- loss of one F atom from adsorbed Al(C2H5)F2 to the surface, forming Al(C2H5)F* and F*, on Al-terminated Ni2Al3(10-11): rev-vdW-DF2 (remark: this method missed its lab check) forward activation barrier from the adsorbed reactant 0.51 eV, apparent activation energy relative to the gas-phase reactant -1.85 eV